DFT results

Formula	Symmetry	Method	ΔHf [eV per atom]
trigonal Y5Mg4In17Sn4N30	P3	r2SCAN	-0.5
cubic Bi3Sb	Im-3m	r²SCAN+rVV10	0.1